Simulation summary

| Formula | Space group | Case | Theory | Remark | Result |
|---|---|---|---|---|---|
| 4H-SiC | P6<sub>3</sub>mc, hexagonal | boron–fluorine defect pair (B<sub>C</sub>–F<sub>i</sub>), 4H polytype, charge +1, spin 1/2, on the quasi-cubic site of C, about Cs symmetry, nucleus: Si with 1 F at 1.68 Å and 3 C at 1.82 to 1.84 Å, 2.96 Å from the atom with the most spin | DD-PBE0 on HSE06 geometries | the isotropic part lacks core polarization | isotropic ²⁹Si hyperfine coupling a -6.17 MHz; axial ²⁹Si hyperfine coupling b (A∥ = a + 2b) -1.41 MHz |
| Si<sub>2</sub>H<sub>6</sub>(a) → SiH<sub>3</sub>SiH<sub>2</sub>(a) + H(a) on the Mo(110) surface with a preadsorbed fluorine density of 10.7 atoms/nm² | - | 1.12 nm² of surface per periodic cell | optB88-vdW//rev-vdW-DF2 | not checked against measurements; the layer rearranges into a higher form than its reference, and a lower one may exist; an adsorbed state may be short-lived; it may split as it lands; the layer has a lower arrangement that the search missed | reaction energy (each species adsorbed separately) -1.74 eV |
| substitutional F on the O site in amorphous In-Ga-O (In:Ga = 1:5) | - | fourfold oxygen site, Ga–O bonds of 1.89, 1.93, 2.06 and 2.28 Å before substitution, ε<sub>F</sub> at the CBM, ½F<sub>2</sub> and ½O<sub>2</sub> as references | HSE06 (relaxed in HSE06) | a learned potential made the glass; not checked against measurements; one site in one model; includes a lasting rearrangement of the glass | formation energy (charge +1) -0.92 eV; formation energy (charge -1) 0.63 eV |
| YAl3N4 | Cm | Fe on Y's site, an ordered alloy | hybrid DFT (HSE06) | this method missed its lab check on levels | zero phonon line (hole capture at charge -1) 2.91 eV; relaxation energy (hole capture at charge -1) 0.66 eV; mean phonon energy (hole capture at charge -1) 82 meV; lower bound on the Huang Rhys factor (hole capture at charge -1) 8.0; classical barrier to nonradiative capture (hole capture at charge -1) 1.93 eV; emission peak if radiative (hole capture at charge -1) 2.25 eV |